Crystal	System	Functional	Remark	Energy of the segregated solute minus that at its most stable site in bulk Cu [eV]
Zr diffusion along the coincidence interface of Cu(111) with Si-terminated 3C-SiC(111)	matched at 13:9 surface cells, rotated by 13.9°, SiC strained by -1.4% and -1.4%	RPBE	the same calculation in r2SCAN missed its lab check; an idealized interface; may depend on the cell's width	-1.04
diffusive transport of silver along the Σ3[11̄0](111) symmetric tilt GB in copper (fcc)	-	RPBE	the same calculation in r2SCAN missed its lab check	0.00
diffusion of P along the Cu(111)–TaN(0001) coincidence boundary, with Ta-terminated WC-type TaN	periodic interface cell with 4:3 surface cells, 30° between the lattices, TaN strain -0.6% × -0.6%	r2SCAN	this method missed its lab check; an idealized interface	-0.81